With HSE06 hybrid DFT, we obtain for a F_O center in monoclinic HfO2 (space group #14) (charge 0, spin 1/2, on the O site with 3 Hf at a mean 2.08 Å, about C1 symmetry, nucleus: Hf with 7 O at 2.05 to 2.24 Å, 3.38 Å from the atom with the most spin) (remark: hardly checked against measurements for such a metal; the orbital term is left out, and may be large; the isotropic part lacks core polarization) a principal ¹⁷⁷Hf hyperfine value (smallest in size) of 17.3 MHz, a principal ¹⁷⁷Hf hyperfine value (middle in size) of 20.1 MHz and a principal ¹⁷⁷Hf hyperfine value (largest in size) of 20.3 MHz.